Relaxed structures from a DFT study of amorphous Ru36Si54O10; melt-quenched

They can include metastable forms, forms that only their symmetry keeps from distorting, and reference structures, such as a clean host or a free molecule. Many lattices were held, and may come from another functional. Learned potentials proposed many of the starting structures, and made any amorphous part.

A cell of the glass (14 O, 50 Ru and 76 Si atoms), relaxed in PBEsol with its volume free:
140
Lattice="12.4655 0 0 0 12.4655 0 0 0 12.4655" pbc="T T T"
Si 7.023 1.113 0.3
Si 5.671 3.383 0.289
Ru 11.051 7.328 0.379
Si 3.372 8.796 0.434
Si 7.095 5.647 0.538
Ru 7.579 9.612 0.468
Si 10.944 9.887 0.512
Si 5.764 7.986 0.582
Ru 0.961 9.046 0.72
Si 12.018 0.828 0.927
Ru 8.016 3.39 0.864
O 2.992 5.26 1.038
Si 9.582 1.555 1.169
Si 10.377 5.183 1.335
Si 4.072 0.486 1.436
Ru 3.703 2.787 1.386
Ru 11.646 3.091 1.486
Si 9.143 8.111 1.47
Si 5.496 10.26 1.625
Ru 3.063 10.748 1.74
Si 4.12 5.996 2.042
Ru 12.37 11.289 1.972
Si 7.685 11.416 2.07
Si 1.493 2.845 2.307
Ru 5.834 4.487 2.389
Ru 7.099 7.235 2.483
Si 11.804 8.506 2.472
Ru 7.751 1.203 2.623
Ru 4.451 8.263 2.599
Ru 9.659 10.139 2.618
Si 8.061 5.192 2.777
Si 5.491 1.986 2.94
Ru 10.596 0.786 3.074
O 1.052 4.221 3.184
Ru 5.387 12.086 3.211
Ru 9.533 3.554 3.264
O 1.397 1.597 3.395
Si 1.387 10.168 3.367
Si 3.792 3.724 3.559
O 1.182 6.911 3.621
Si 0.266 0.461 3.73
Ru 6.708 9.761 3.809
Si 8.635 8.31 3.855
Si 3.972 10.224 4.011
Si 1.677 5.409 4.142
Si 7.381 3.038 4.158
Si 2.548 7.753 4.274
Ru 4.038 5.878 4.406
Si 5.879 7.558 4.522
Ru 11.723 9.795 4.497
Si 11.035 2.498 4.612
Si 10.034 11.574 4.647
O 10.562 6.506 4.739
Si 7.4 11.983 4.725
Si 4.48 0.96 5.068
Si 9.673 5.121 5.085
O 2.855 0.708 5.23
Ru 8.923 1.352 5.152
Ru 5.309 3.211 5.262
O 0.489 0.263 5.461
O 12.294 2.886 5.53
O 0.69 5.219 5.543
Ru 2.051 9.705 5.538
Si 11.016 7.886 5.594
O 8.227 5.736 5.683
Ru 9.059 9.645 5.655
Ru 5.355 11.281 5.881
Si 2.062 11.945 5.944
Si 6.796 9.356 6.219
Si 7.18 2.129 6.49
O 2.28 3.414 6.533
O 10.23 4.484 6.505
Si 5.106 5.188 6.481
Si 4.096 9.33 6.589
Si 0.665 3.733 6.683
Ru 2.888 7.233 6.824
Si 0.717 6.352 6.894
Ru 5.596 7.433 6.899
Si 11.92 9.942 6.903
Si 0.085 0.364 7.173
Si 7.503 5.8 7.206
Si 9.539 0.803 7.283
Ru 5.016 1.365 7.425
Si 9.353 8.186 7.403
Si 3.627 3.404 7.513
O 0.533 1.903 7.655
Si 6.53 12.022 7.744
Si 1.377 8.72 7.806
Si 8.868 10.553 7.916
Ru 11.585 7.671 7.958
Ru 6.482 3.708 8.053
Si 10.339 5.036 8.065
Ru 1.482 11.11 8.08
Si 3.773 11.907 8.229
Ru 5.424 9.962 8.43
Ru 10.978 11.717 8.404
Ru 4.354 5.512 8.644
Ru 0.145 4.963 8.693
Si 3.995 7.939 8.842
Si 8.492 2.571 8.92
Si 6.771 7.908 8.889
Si 2.127 6.135 9.042
Si 0.309 2.708 9.143
Ru 8.963 6.747 9.078
Ru 8.267 12.391 9.218
Si 3.641 1.71 9.436
Si 6.267 1.396 9.479
Si 10.678 1.068 9.818
Ru 10.541 3.346 9.836
Si 7.25 5.221 9.773
Si 3.127 10.148 9.839
O 11.654 8.87 9.881
Si 0.302 12.034 10.008
Ru 2.392 3.742 10.123
Ru 8.099 9.554 10.069
Si 10.443 10.069 10.062
Si 4.751 4.032 10.418
Si 11.063 5.842 10.426
Si 6.152 11.451 10.4
Ru 2.497 12.382 10.488
Ru 6.919 3.181 10.83
Si 4.728 6.649 10.837
Ru 2.631 8.038 10.812
Ru 0.826 6.08 11.121
Si 0.172 8.287 11.134
Ru 6.978 7.205 11.171
Ru 5.185 9.36 11.157
Ru 0.285 1.798 11.301
Ru 8.953 1.417 11.42
Si 9.275 7.878 11.375
Ru 4.952 1.052 11.597
Ru 9.054 5.364 11.55
Si 8.642 11.466 11.619
Ru 11.123 11.857 11.636
Si 2.969 5.427 11.824
Si 2.582 1.993 11.867
Si 0.284 4.063 12.04
Si 4.029 11.321 11.965
Si 10.188 3.357 12.094
Si 1.272 11.277 12.404

A cell of the glass (14 O, 50 Ru and 76 Si atoms), relaxed in PBEsol with its volume free:
140
Lattice="12.5098 0 0 0 12.5098 0 0 0 12.5098" pbc="T T T"
Ru 9.053 11.647 0.111
O 0.454 5.253 0.192
Si 10.386 1.125 0.302
Si 3.945 3.476 0.424
Si 2.72 7.945 0.378
Ru 5.189 12.469 0.407
Ru 7.818 8.975 0.632
Si 6.01 4.661 0.844
Si 8.442 6.18 0.88
Si 5.566 9.063 0.873
Si 2.786 11.648 1.032
Si 10.034 9.609 1.202
Ru 2.79 1.585 1.313
Si 6.676 1.811 1.288
Si 9.824 3.145 1.387
Si 0.028 8.967 1.359
O 11.32 3.743 1.736
Si 12.48 4.869 1.685
Ru 6.209 6.846 1.689
Si 7.168 11.89 1.735
Ru 11.239 12.174 1.971
O 11.829 6.261 2.17
Ru 2.291 9.398 2.187
Ru 8.738 1.082 2.256
Ru 7.804 3.942 2.258
Si 4.189 5.482 2.262
Si 0.742 0.842 2.357
Ru 5.053 3.151 2.535
O 1.235 4.364 2.58
Ru 4.997 10.713 2.582
Si 4.652 0.751 2.704
Ru 8.811 7.761 2.804
Si 2.494 3.32 2.885
Si 4.338 8.299 2.856
Si 7.227 9.65 3.025
Si 0.465 11.038 2.984
Si 11.11 7.217 3.278
Ru 11.072 9.596 3.319
Si 9.574 11.597 3.541
Ru 2.611 12.119 3.49
Si 8.9 5.437 3.622
Si 1.758 8.035 4.129
O 0.757 6.714 4.248
Si 6.992 7.374 4.234
Si 8.09 1.87 4.325
Ru 4.814 6.534 4.252
Ru 7.314 11.728 4.254
Si 6.302 4.152 4.413
Si 3.343 10.028 4.405
Si 4.96 11.87 4.838
Si 3.325 1.42 4.858
Ru 5.748 1.723 4.934
Ru 3.702 3.819 4.888
Si 9.221 8.977 4.931
Ru 5.661 9.368 4.914
Ru 1.004 10.149 5.025
O 9.331 2.28 5.346
Ru 9.984 6.66 5.279
O 0.181 4.577 5.544
Si 12.264 6.18 5.526
Si 11.5 9.113 5.626
Si 1.556 3.752 5.769
Si 3.216 5.863 5.887
Ru 3.122 8.252 6.04
Si 1.995 12.306 6.028
Si 8.254 5.111 6.203
Si 7.576 10.383 6.423
Si 5.307 7.606 6.549
Ru 7.654 7.731 6.497
Si 6.851 0.298 6.639
Ru 5.778 5.25 6.657
Ru 2.3 2.023 6.937
Si 4.639 2.791 6.892
Si 4.654 10.315 6.919
Ru 4.373 0.23 6.988
Si 9.779 2.311 6.955
O 11.423 2.433 6.951
O 11.803 12.132 7.145
Si 0.11 10.672 7.21
Ru 7.026 2.651 7.306
Ru 9.741 9.561 7.336
O 9.462 0.714 7.44
Ru 11.976 7.584 7.41
Ru 2.432 10.607 7.668
Si 9.861 6.474 7.8
Si 10.299 11.851 7.787
Si 0.245 2.603 7.898
Si 3.758 6.301 8.03
Si 1.75 8.161 8.117
Ru 9.036 4.202 8.299
Si 6.547 8.748 8.365
Si 7.453 5.953 8.465
Ru 6.185 11.184 8.512
Si 2.58 0.282 8.668
Si 5.662 3.944 8.734
O 12.426 4.201 8.709
Ru 4.232 8.584 8.706
Si 0.361 5.971 8.939
Si 6.093 1.061 8.97
Si 8.297 10.401 9.05
Ru 3.961 2.316 9.234
O 12.449 1.71 9.281
Ru 8.526 7.87 9.335
Si 10.79 8.508 9.27
Ru 0.327 9.692 9.414
Si 10.873 4.288 9.642
Si 7.689 2.915 9.71
Ru 5.485 6.18 9.754
Si 3.646 4.514 10.047
Ru 2.45 6.536 9.966
Si 2.648 10.244 10.002
Ru 10.386 10.965 10.048
O 11.565 5.74 10.245
Si 0.433 11.861 10.388
Si 4.918 11.455 10.496
Si 9.297 0.458 10.561
Ru 6.336 9.275 10.724
Si 11.83 1.864 10.805
Ru 8.309 5.445 10.906
Ru 2.805 0.051 11.049
Si 4.296 7.952 11.011
Ru 9.749 2.777 11.058
O 1.422 3.599 11.091
Si 10.271 6.761 11.075
Si 0.968 8.024 11.091
Ru 5.713 3.737 11.155
Si 9.001 9.35 11.197
Si 4.784 1.571 11.292
Ru 7.227 1.304 11.411
Si 1.978 2.154 11.657
Si 1.75 5.136 11.722
Si 6.759 7.076 11.75
Ru 11.368 8.801 11.703
Si 6.928 11.204 11.902
Ru 3.911 10.027 12.139
Ru 1.236 10.25 12.066
Si 7.895 3.581 12.312
Si 11.464 11.19 12.289
Ru 0.381 0.618 12.411
Ru 3.931 5.837 12.373

A cell of the glass (14 O, 50 Ru and 76 Si atoms), relaxed in PBEsol with its volume free:
140
Lattice="12.489 0 0 0 12.489 0 0 0 12.489" pbc="T T T"
Si 9.234 2.382 0.134
Si 12.154 0.89 0.242
Si 4.218 12.399 0.208
Ru 11.878 6.058 0.449
Si 1.017 11.203 0.386
Ru 10.123 8.611 0.541
Ru 2.086 0.874 0.673
Si 5.215 8.392 0.743
Ru 3.613 6.582 0.926
Ru 12.464 3.114 0.986
Si 12.378 8.34 1.082
O 4.715 9.978 1.227
Ru 4.748 1.948 1.319
Si 6.084 3.843 1.31
Si 2.44 3.481 1.597
Si 10.54 4.398 1.593
Si 1.422 6.165 1.574
Ru 10.251 0.9 1.707
Ru 8.115 5.009 1.697
Si 8.228 9.466 1.718
Si 11.161 10.878 1.842
Si 8.492 11.912 1.842
Si 5.622 6.097 2.044
Si 2.653 8.453 2.077
Si 9.296 7.232 2.389
Ru 0.887 10.029 2.358
Ru 0.271 0.706 2.79
Si 8.959 2.772 2.773
Ru 6.899 7.922 2.801
Si 5.229 9.802 2.823
Si 2.364 11.884 2.841
Si 11.737 6.255 2.852
Si 6.532 0.6 3.021
Ru 4.24 4.291 3.018
Ru 2.746 1.738 3.226
Si 0.578 3.009 3.312
Ru 11.069 8.791 3.264
Ru 6.666 2.899 3.385
Ru 7.288 10.859 3.463
Ru 4.189 7.677 3.667
Si 7.723 5.873 3.835
Ru 1.144 7.508 3.771
Ru 9.956 4.932 3.856
Ru 4.612 11.857 3.884
Si 10.799 0.811 3.951
Si 2.565 5.596 4.08
Si 4.796 1.731 4.261
Ru 2.584 9.928 4.378
Si 9.516 10.292 4.354
Si 5.211 5.693 4.75
Si 0.258 9.806 4.662
Ru 0.307 4.925 4.764
Ru 9.078 7.625 4.878
O 10.276 11.949 4.882
Si 1.03 0.856 5.084
O 10.554 1.918 5.135
Si 2.699 3.151 5.065
Si 8.093 3.655 5.067
Si 11.413 7.037 5.192
Si 6.744 8.045 5.244
Si 4.659 9.594 5.242
Si 10.938 3.481 5.534
Si 2.672 7.706 5.649
Si 6.467 11.556 5.577
Ru 5.029 3.502 5.738
Si 3.283 11.791 5.873
Ru 7.272 5.634 6.117
O 6.992 0.488 6.163
Ru 11.065 9.273 6.242
Ru 1.047 11.294 6.359
Si 11.201 11.635 6.354
Ru 2.746 5.204 6.504
Ru 4.823 7.338 6.452
O 8.083 2.663 6.586
Si 8.574 9.398 6.551
Si 6.495 1.936 6.725
Ru 1.062 2.716 6.703
Ru 0.667 7.238 6.87
O 4.25 0.141 6.999
Ru 6.164 9.694 7.005
Si 0.36 4.918 7.141
Ru 3.141 9.592 7.15
Si 8.955 6.889 7.222
O 10.622 0.332 7.343
Si 3.412 2.874 7.433
Si 5.332 5.149 7.427
Si 8.518 4.064 7.617
O 10.301 5.927 7.68
Ru 10.886 3.891 7.843
Si 11.482 1.654 7.904
Si 0.58 9.473 7.883
Si 1.311 0.723 7.953
Si 4.588 11.355 8.105
O 6.434 1.721 8.336
Si 11.343 7.101 8.418
Si 4.679 8.491 8.611
Ru 9.69 8.841 8.594
Si 1.665 6.013 8.748
Si 7.749 10.2 8.721
O 7.686 3.883 9.028
Ru 4.015 6.206 8.953
O 8.031 11.845 8.981
Ru 1.925 11.185 9.087
Ru 0.85 3.771 9.359
O 7.345 6.666 9.401
Ru 2.124 8.269 9.463
Si 5.43 1.685 9.601
Ru 3.149 2.021 9.644
Si 10.986 2.941 10.036
Si 3.159 4.325 10.009
Ru 12.37 0.859 10.054
Si 8.371 7.762 10.135
Si 5.974 6.247 10.248
Ru 4.737 12.037 10.414
Si 7.115 12.049 10.382
Si 10.101 0.523 10.528
Si 6.163 9.811 10.534
Si 10.743 9.424 10.641
Si 7.67 3.895 10.668
Ru 10.703 7.032 10.687
Si 3.365 10.08 10.741
Si 0.486 10.354 10.701
O 6.502 2.457 10.796
Si 12.042 5.077 10.751
Si 2.326 0.167 10.904
Si 0.329 7.855 10.935
Ru 4.631 8.053 10.99
O 6.421 4.916 11.105
Si 2.801 6.584 11.156
Si 1.058 2.433 11.345
Ru 9.852 4.334 11.696
Si 3.511 2.72 11.944
Ru 11.084 11.408 11.941
Ru 1.831 4.62 12.04
Si 8.658 10.365 12.025
Ru 8.456 0.257 12.124
Si 6.368 1.287 12.196
Ru 7.339 8.381 12.195
Ru 1.969 8.868 12.275
Si 8.979 6.518 12.375
